Computed values

Q: What does LDA give for CdI2-type magnesium iodide (space group #164)?
A: The effective mass of electrons is 0.23 m₀.

Q: What does MACE-MPA-0 (machine-learned potential) give for monoclinic Ti3NbCN3 (space group #8)?
A: The E_f is -1.42 eV per atom.

Q: What does PBEsol give for a neutral N interstitial in MoN (space group P63/mmc) (32-atom cell)?
A: The electronic density of states near the Fermi level (within about 0.4 eV) is 0.375 states/eV per atom.

Q: What does SevenNet-0 (machine-learned potential) give for orthorhombic ordered Sc0.5In0.5N(010) surface (space group #59) (4.6 Å thick)?
A: The surface energy per unit area is 0.71 J/m².

Q: What does PBEsol give for In2AlGaSb4 (space group Pm)?
A: The compression modulus is 47 GPa.

Q: What does PBE give for monoclinic ordered NiGe0.5Si0.5(001) surface (space group #11) (11.3 Å thick)?
A: The electronic density of states near the Fermi level (within about 0.2 eV) is 0.422 states/eV per atom.

Task: estimate the PBE result for monoclinic La3Al11 (space group #12).
Answer: electronic density of states near the Fermi level (within about 0.4 eV) 0.365 states/eV per atom

Q: What does PBEsol give for a substitutional germanium impurity at the phosphorus site (site 1 of 5) in trigonal Ga6P5As (space group #156) (site fraction 1/15)?
A: The lattice parameter along the a axis is 3.881 Å, the lattice parameter c is 18.98 Å, the ⟨dNN⟩ (dopant site, 4-fold coordination) is 2.402 Å and the relative change in mean atomic volume is 0.686 %.

Task: estimate the PBE result for monoclinic Ga4ScAlAs6 (space group #8).
Answer: avg. distance from Al to its 4 NNs 2.484 Å and avg. distance from Sc to its 4 NNs 2.618 Å

Q: What does PBE give for a thin film exposing the (001) face of scandium nitride (ScN) (about 11 Å thick, with aluminum in place of the outermost scandium)?
A: The electron affinity (EA) is 5.02 eV.

Q: What does rev-vdW-DF2 give for a two-dimensional crystal of monoclinic Pb2SnO3 (space group #11) (2 layers thick)?
A: The ionization energy is 4.21 eV.

Task: estimate the PET-OMat-S (machine-learned potential) result for cubic Rb8SnGeS8 (space group #216).
Answer: mixing energy relative to Rb4GeS4 and Rb4SnS4 in the P-43m structure 2.220 meV/atom